Calculated properties

SnZrS<sub>3</sub>Se in P3m1, no. 156, -3.6% biaxial strain parallel to (0001), zero out-of-plane strain | PBE+D3(BJ) | mean NN distance: 2.558 Å | min. Sn–1NN distance: 2.547 Å | distance from tin to the furthest atom in its first coordination sphere: 2.548 Å
gallium selenide (GaSe), free-standing 2D crystal, -1.2% in-plane biaxial strain | DFT (PBEsol) | mean NN distance: 2.438 Å | distance between the outermost atomic planes: 4.820 Å | min. Se–1NN distance: 2.446 Å | distance from selenium to the furthest atom in its first coordination sphere: 2.446 Å
cubic BAs, -2.4% biaxial strain parallel to (001), zero out-of-plane strain | DFT (PBE) | mean NN distance: 2.054 Å | min. B–1NN distance: 2.054 Å | distance from boron to the furthest atom in its first coordination sphere: 2.054 Å
titanium molybdenum silicide (TiMoSi<sub>2</sub>) in Pmm2, no. 25, +1.5% biaxial strain parallel to (001), zero out-of-plane strain | r2SCAN meta-GGA | mean NN distance: 2.638 Å | min. Mo–1NN distance: 2.625 Å | distance from molybdenum to the furthest atom in its first coordination sphere: 3.163 Å
magnesium zinc oxide (MgZn<sub>4</sub>O<sub>5</sub>) in Cm, no. 8, +1% biaxial strain parallel to (100), zero out-of-plane strain | r2SCAN meta-GGA | mean NN distance: 1.981 Å | min. Mg–1NN distance: 1.973 Å | distance from magnesium to the furthest atom in its first coordination sphere: 1.980 Å
In4S3Se3 in P2/m, +3% biaxial strain in the (001) plane, other dimensions held | r²SCAN+D3(BJ) | mean NN distance: 2.648 Å | min. In–1NN distance: 2.555 Å | distance from indium to the furthest atom in its first coordination sphere: 2.964 Å
manganese copper telluride (MnCuTe<sub>2</sub>) in P-3m1, no. 164, keeping the MnFeTe<sub>2</sub> lattice | DFT (PBE) | mean NN distance: 2.694 Å | average distance from the Cu site to its 8 nearest neighbors: 2.726 Å
NiAs-type TiS, +1% strain along [0001], no Poisson relaxation | DFT (PBE) | mean NN distance: 2.491 Å | min. Ti–1NN distance: 2.491 Å | distance from titanium to the furthest atom in its first coordination sphere: 2.491 Å
AlGaPAs in P3m1, no. 156, +1% biaxial strain parallel to (0001), zero out-of-plane strain | DFT (PBEsol) | mean NN distance: 2.408 Å | min. Ga–1NN distance: 2.377 Å | distance from gallium to the furthest atom in its first coordination sphere: 2.462 Å
elpasolite FeKRb<sub>2</sub>F<sub>6</sub>, keeping the Rb<sub>2</sub>KScF<sub>6</sub> lattice | DFT (PBEsol) | mean NN distance: 2.259 Å | average distance from the Fe site to its 6 nearest neighbors: 1.950 Å
CeCuSn in P63mc, on the lattice of CeAgSn | DFT (PBEsol) | mean NN distance: 2.901 Å | average distance from the Cu site to its 7 nearest neighbors: 2.951 Å
B2 YAu in Pm-3m, on the lattice of YZn | DFT (PBEsol) | mean NN distance: 3.048 Å | average distance from the Au site to its 8 nearest neighbors: 3.048 Å